Calculated properties

amorphous InGaZnO4 with a low mass density of 5.24 g cm⁻³, O atom (bonded to 3 In at 2.09 to 2.16 Å), defect-free, melt-quenched sample 8 by LAK on r2SCAN geometries (remark: such values missed their lab check; a learned potential made the glass) => quadrupole coupling C_Q of ¹⁷O 4.19 MHz